Compound & Case & Functional & Remark & Result \\
\hline
alpha-quartz silica & C$_\text{Si}$-Sn$_\text{Si}$, charge 0, atom: O with 1 C at 1.39 Å and 1 Sn at 1.95 Å, 1.4 Å from the defect & PBEsol ΔSCF on r2SCAN geometries & such values missed their lab check & binding-energy shift of the O 1s photoemission peak from its position in the defect-free material 0.01 eV \\
cyclo[C(CHC)CCCHCHCH] adsorbed on Ru(0001) & - & r2SCAN+rVV10//rev-vdW-DF2 & the same calculation in rev-vdW-DF2 missed its lab check & formation energy w.r.t. CH$_4$(g) + H$_2$(g) 8.69 eV \\
Ti(NH$_2$)Cl$_2$* dissociation to Ti(NH)Cl$_2$* + H* on the TiN(100) surface exposing both N and Ti & - & harmonic transition-state theory on rev-vdW-DF2 & this method missed its lab check on barriers & decadic logarithm of the forward rate coefficient in s⁻¹ at 200 °C 3.9; decadic logarithm of the forward rate coefficient in s⁻¹ at 300 °C 5.4; decadic logarithm of the forward rate coefficient in s⁻¹ at 400 °C 6.5; log10 of the reverse reaction rate per site in s⁻¹ at unit coverages and 300 °C 7.7 \\
gas-phase DEA reaction ZrS$_2$ + e⁻ → ZrS + S⁻ & - & ωB97M-V//ωB97X-D3(BJ) & not checked against measurements; a ground state's spin is unsure; spin-contaminated & thermochemical threshold E$_{th}$(0 K) 2.89 eV \\